First-principles data

Calculations on MnNi in P4/mmm (at the lattice parameters of MnCu) with optB88-vdW yield a DOS within ~0.4 eV of EF of 1.135 states/eV per atom and a largest atomic spin magnetic moment of 3.285 μ_B.

Calculations on IrRhPt10 in C2/m (+3% biaxial strain in the (001) plane) with v2-sregTM yield a DOS within ~0.4 eV of EF of 1.527 states/eV per atom.